First-principles data

Formula	Symmetry	Case	Method	Remark	Result
Hf2Al3	Fdd2	(100) surface, 4.7 Å film	r2SCAN	-	DOS near EF (about ±0.2 eV) 0.749 states/eV per atom
MoRu(11-20)	P-6m2	12.3 Å thick layer	optB88-vdW	-	DOS near EF (about ±0.2 eV) 0.924 states/eV per atom
HfSe4Ta	P2/m	two-dimensional structure, 1L	rev-vdW-DF2	-	DOS near EF (about ±0.2 eV) 0.362 states/eV per atom
Se2Ta	P6_3/mmc	two-dimensional structure, 4 monolayers	LDA	-	DOS near EF (about ±0.2 eV) 0.821 states/eV per atom
FeNi	-	slab cut parallel to the (110) plane, t_film ≈ 9 Å, surface ∥ parent {100}_cubic, outermost Fe → Ru	PW91	doubtful	DOS near EF (about ±0.2 eV) 1.132 states/eV per atom; DOS spin polarization near EF -15.02 %
FeB-type SiTi	-	-	r²SCAN+rVV10	-	DOS near EF (about ±0.2 eV) 0.275 states/eV per atom
Zr(0 0 1)	Fm-3m	11.2 Å thick layer	LDA	-	DOS near EF (about ±0.2 eV) 1.845 states/eV per atom
RuAs	Pnma	(001) surface, 6.3 Å film	LDA	-	DOS near EF (about ±0.2 eV) 0.812 states/eV per atom
HfSi2Ti(1 0 0)	Pmn2_1	5.5 Å thick layer	PBE	-	DOS near EF (about ±0.2 eV) 0.491 states/eV per atom
IrSiTi(0 1 0)	Pnma	7.7 Å thick layer	PBEsol	-	DOS near EF (about ±0.2 eV) 0.778 states/eV per atom
PtRu2(0 0 1)	Immm	12.2 Å thick layer	PBEsol	-	DOS near EF (about ±0.2 eV) 1.377 states/eV per atom
HfNTi	Pmn2_1	-	BLYP	-	DOS near EF (about ±0.2 eV) 0.480 states/eV per atom
S2Se2SnTi	P2/m	two-dimensional structure, 2 monolayers	MS2	-	DOS near EF (about ±0.2 eV) 0.176 states/eV per atom
Co	-	(0001) film, about 14 Å thick	WC	-	DOS near EF (about ±0.2 eV) 0.911 states/eV per atom; DOS spin polarization near EF -66.41 %; largest on-site spin moment 1.725 Bohr magnetons
BLaNNi(1 0 0)	P4/nmm	7.4 Å thick layer	r2SCAN	-	DOS near EF (about ±0.2 eV) 0.416 states/eV per atom
HfTi5N6	C2/m	(100) surface, 19.4 Å film	r2SCAN	-	DOS near EF (about ±0.2 eV) 0.423 states/eV per atom
MoReS4	C2/m	sheet, 2 layers	LDA	-	DOS near EF (about ±0.2 eV) 0.501 states/eV per atom
BCoFe	Fmmm	-	LDA	-	DOS near EF (about ±0.2 eV) 0.912 states/eV per atom; DOS spin polarization near EF -21.50 %; largest on-site spin moment 1.730 Bohr magnetons
Ge2HfSn(11-20)	R3m	4.3 Å thick layer	PBEsol	doubtful: the cells may differ in a second way, such as a distortion that only some of them made, so their differences needn't come from the stated change	DOS near EF (about ±0.2 eV) 0.539 states/eV per atom
CHf2N(11-20)	R-3m	4.8 Å thick layer	PBEsol	-	DOS near EF (about ±0.2 eV) 0.512 states/eV per atom
SeTeZr	P-3m1	two-dimensional structure, 2 monolayers	PBE+D2	-	DOS near EF (about ±0.2 eV) 0.243 states/eV per atom
TiPtSi2	Pmc21	-	optB86b-vdW	-	DOS near EF (about ±0.2 eV) 0.603 states/eV per atom
TiTaNbMo3	Cmm2	(010) surface, 4.5 Å film	LDA	-	DOS near EF (about ±0.2 eV) 1.094 states/eV per atom
Nb2CoCuSn2	P3m1	(11-20) surface, 6.5 Å film	r2SCAN	-	DOS near EF (about ±0.2 eV) 0.755 states/eV per atom